Computed values

Compound	Symmetry	Functional	Result
Mg2VO3	No. 164	r²SCAN	maximum atomic magnetic moment μ_max 2.09 Bohr magnetons; volume magnetization μ0M 0.00 T; energy of the lowest non-ferromagnetic order relative to the ferromagnetic state -361 meV per magnetic atom
BaZrN2	No. 129	r2SCAN+rVV10	magnetic moment per atom 0.00 μB per atom